We ran transition-state theory on r2SCAN+rVV10 on the reaction Ru(tmm)(CO)3 → Ru(tmm)(CO)2* + CO* (Ru(tmm)(CO)3 = tricarbonyl(trimethylenemethane)ruthenium) at a full inhibitor layer of 3-hexyne (bound by hexyne → C6H9* + ½ H2; 3.4 per nm²) on bare W(110) surface (at a gas pressure of 10 Pa, in a 1.48 nm² simulation cell) (remark: not checked against measurements; a higher saddle may lie on the way; with estimated vibrations) and found that its Arrhenius activation energy of the reaction from the adsorbed state (250 °C) is 2.60 eV, its log10 of the prefactor of the reaction from the adsorbed state in s⁻¹ (250 °C) is 10.4, its log10 of the rate constant of the reaction from the adsorbed state in s⁻¹ (250 °C) is -14.6, its log10 of the reverse rate constant in s⁻¹ (250 °C) is -10.2 and its log10 of the reaction probability per collision (250 °C) is -28.4. We ran transition-state theory on ωB97M-V//r2SCAN+rVV10 on the reaction C3H9Si* + H2O → C3H10OSi + H* at a full inhibitor layer of (dimethylamino)trimethylsilane (bound by SiMe3(NMe2) + H* → SiC3H9* + C2H7N; 2.8 per nm²) on amorphous SiO2 with 4.1 OH per nm² (1.45 nm² cell, gas at 10 Pa) (remark: r2SCAN+rVV10 missed its lab check on layers' densities and losses; one patch of a glass that a learned potential made; the slab has a lower form) and found that its Arrhenius activation energy of the reaction from the adsorbed state (250 °C) is 1.72 eV, its log10 of the rate constant of the reaction from the adsorbed state in s⁻¹ (250 °C) is -5.1, its log10 of the reverse rate constant in s⁻¹ (250 °C) is -1.5 and its log10 of the reaction probability per collision (250 °C) is -16.3. We ran transition-state theory on r2SCAN+rVV10 on the reaction Mo(cht)(CO)3 → Mo(cht)(CO)2* + CO (Mo(cht)(CO)3 = tricarbonyl(cycloheptatriene)molybdenum) on a-Si3N4 with 4.3 NH2/nm² and 4.3 NH/nm² (at a gas pressure of 10 Pa, in a 1.16 nm² simulation cell) (remark: this method missed its lab check on sticking probabilities; its edge-sharing tetrahedra may be unusually reactive; one patch of a glass that a learned potential made; the slab has a lower form) and found that its Arrhenius activation energy of the reaction from the adsorbed state (250 °C) is 1.48 eV, its log10 of the prefactor of the reaction from the adsorbed state in s⁻¹ (250 °C) is 12.2, its log10 of the rate constant of the reaction from the adsorbed state in s⁻¹ (250 °C) is -2.0, its log10 of the reverse rate constant in s⁻¹ (250 °C) is 5.5 and its log10 of the reaction probability per collision (250 °C) is -12.0. When the reaction [C4H9S]* + Hf(MeCp)2Me(OMe) → Me* + [C4H9S]Hf(MeCp)2(OMe) (Hf(MeCp)2Me(OMe) = methoxo(methyl)bis(methylcyclopentadienyl)hafnium) at a full inhibitor layer of butanethiol (bound by BuSH + OH* → C4H9S* + H2O; 3.3 per nm²) on amorphous HfO2 surface bearing 6.7 OH groups per nm² (at a gas pressure of 10 Pa, in a 1.19 nm² simulation cell) is calculated with transition-state theory on r2SCAN+rVV10 (remark: not checked against measurements; one patch of a glass that a learned potential made; with estimated vibrations), the Arrhenius activation energy of the reaction from the adsorbed state (250 °C) is 1.67 eV, the log10 of the prefactor of the reaction from the adsorbed state in s⁻¹ (250 °C) is 10.5, the log10 of the rate constant of the reaction from the adsorbed state in s⁻¹ (250 °C) is -5.7, the log10 of the reverse rate constant in s⁻¹ (250 °C) is 9.0 and the log10 of the reaction probability per collision (250 °C) is -15.4. When the reaction RuCp2 → C10H9Ru* + H* (by C-H scission, on the surface's metal atoms; RuCp2 = bis(cyclopentadienyl)ruthenium) at a full inhibitor layer of pyridine (bound by pyridine → C5H4N* + ½ H2; 4.5 per nm²), less one molecule per cell, on bare TiN(100) slab (at a gas pressure of 10 Pa, in a 1.78 nm² simulation cell) is calculated with transition-state theory on optB88-vdW//r2SCAN+rVV10 (remark: not checked against measurements; a higher saddle may lie on the way; from a constrained structure, not a true saddle; other bonds change too; the inhibitors move aside, over an unknown barrier; with estimated vibrations), the Arrhenius activation energy of the reaction from the adsorbed state (250 °C) is 3.29 eV, the log10 of the rate constant of the reaction from the adsorbed state in s⁻¹ (250 °C) is -18.9, the log10 of the reverse rate constant in s⁻¹ (250 °C) is -1.9 and the log10 of the reaction probability per collision (250 °C) is -29.4. When the reaction Ru(C6H6)(chd) → C12H13Ru* + H* (by C-H scission; Ru(C6H6)(chd) = (benzene)(1,3-cyclohexadiene)ruthenium) at a full inhibitor layer of bis(dimethylamino)dimethylsilane (bound by SiMe2(NMe2)2 → SiC6H17N2* + ½ H2; 1.9 per nm²) on bare Ru(0001) surface (at a gas pressure of 10 Pa, in a 1.57 nm² simulation cell) is calculated with transition-state theory on r2SCAN+rVV10 (remark: not checked against measurements; an unconfirmed saddle; the inhibitors move aside, over an unknown barrier; with estimated vibrations), the Arrhenius activation energy of the reaction from the adsorbed state (250 °C) is 0.68 eV, the log10 of the prefactor of the reaction from the adsorbed state in s⁻¹ (250 °C) is 12.9, the log10 of the rate constant of the reaction from the adsorbed state in s⁻¹ (250 °C) is 6.3, the log10 of the reverse rate constant in s⁻¹ (250 °C) is 5.2 and the log10 of the reaction probability per collision (250 °C) is -5.1. When the reaction Hf(NMe2)4 → Hf(NMe2)3* + NMe2* (Hf(NMe2)4 = tetrakis(dimethylamido)hafnium) at a full inhibitor layer of 1-hexyne (bound by BuCCH → C6H9* + ½ H2; 6.1 per nm²) on bare Cu(111) surface (at a gas pressure of 10 Pa, in a 1.48 nm² simulation cell) is calculated with transition-state theory on rev-vdW-DF2//r2SCAN+rVV10 (remark: not checked against measurements; a surface atom is drawn up, over an unknown barrier; from a constrained structure, not a true saddle; its electronic state is in doubt; with estimated vibrations), the Arrhenius activation energy of the reaction from the adsorbed state (250 °C) is 4.03 eV, the log10 of the rate constant of the reaction from the adsorbed state in s⁻¹ (250 °C) is -28.9 and the log10 of the reaction probability per collision (250 °C) is -45.2. We ran transition-state theory on optB88-vdW//r2SCAN+rVV10 on the reaction O-H* + Hf(NMe2)4 → O-Hf(NMe2)3* + HNMe2 (Hf(NMe2)4 = tetrakis(dimethylamido)hafnium) at a full inhibitor layer of bis(dimethylamino)dimethylsilane (bound by SiMe2(NMe2)2 + H* → SiC4H12N* + C2H7N; 1.8 per nm²) on amorphous Al2O3 with 7.2 OH per nm² (1.11 nm² cell, gas at 10 Pa) (remark: not checked against measurements; one patch of a glass that a learned potential made; the slab has a lower form; the top may be a constrained point on the way into the layer; with estimated vibrations) and found that its Arrhenius activation energy of the reaction from the adsorbed state (250 °C) is 0.31 eV, its log10 of the rate constant of the reaction from the adsorbed state in s⁻¹ (250 °C) is 5.2, its log10 of the reverse rate constant in s⁻¹ (250 °C) is 5.3 and its log10 of the reaction probability per collision (250 °C) is -6.8. We ran transition-state theory on optB88-vdW//r2SCAN+rVV10 on the reaction Mo(CO)6 → Mo(CO)6* (between the inhibitors) at a full inhibitor layer of butylamine (bound by BuNH2 → C4H10N* + ½ H2; 5.9 per nm²), less one molecule per cell, on bare Mo(110) (1.54 nm² cell, gas at 10 Pa) (remark: not checked against measurements; from a constrained structure, not a true saddle; its electronic state is in doubt; the top may be a constrained point on the way into the layer; with estimated vibrations) and found that its Arrhenius activation energy of the reaction from the adsorbed state (250 °C) is 1.62 eV and its log10 of the rate constant of the reaction from the adsorbed state in s⁻¹ (250 °C) is -6.3.